DFT results

crystal & space group & functional & result \\
\hline
Sr2BiInS5 & Cmc21 & r2SCAN+rVV10 & mean Bader charge on strontium atoms 1.56 e; mean Bader charge on bismuth atoms 1.33 e; mean Bader charge on indium atoms 1.29 e; mean Bader charge on sulfur atoms -1.15 e \\
orthorhombic LaYSe$_{3}$ & Pnma & r2SCAN+rVV10 & mean Bader charge on lanthanum atoms 1.83 e; mean Bader charge on yttrium atoms 1.97 e; mean Bader charge on selenium atoms -1.27 e \\
V12RhPt3 & Pmmm & r2SCAN meta-GGA & mean Bader charge on vanadium atoms 0.75 e; mean Bader charge on rhodium atoms -2.01 e; mean Bader charge on platinum atoms -2.31 e \\
cubic MgCu$_{4}$Ge & F$\bar{4}$3m & r2SCAN meta-GGA & mean Bader charge on magnesium atoms 1.62 e; mean Bader charge on copper atoms -0.30 e; mean Bader charge on germanium atoms -0.43 e \\